formula; symmetry; system; theory; result
Ba₃SnO₃Te; P6₃mc; -; DFT (r2SCAN); magnetic moment per atom 0.00 μB per atom
BiThTe; I4/mmm; -; DFT (PBEsol); magnetic moment per atom 0.00 μB per atom
KSbTe2; R-3m; -; r2SCAN+rVV10; theoretical band-gap energy 0.99 eV
Ta₆AuGa; Pm3̄; wavelength: 633, thickness: 10; DFT (PBEsol); "minimum plasma energy over polarizations 3.81 eV; width of the hyperbolic energy window 0.00 eV"
Sc₂BiAs; R3̄m; -; DFT (r2SCAN); magnetic moment per atom 0.00 μB per atom
SrBiAs; P21/m; -; DFT (r2SCAN); atomic volume 30.8 A^3/atom
Sc2RuOs; Fm-3m; -; DFT (r2SCAN); atomic volume 16.4 A^3/atom
PtIrO₄; Cmmm; -; DFT (r2SCAN); "ρ 11.56 g/cc; decomposition energy (negative if stable) 29 meV per atom; cohesive energy of the solid 4.79 eV/atom; total DOS at the Fermi energy 0.33 per eV per atom"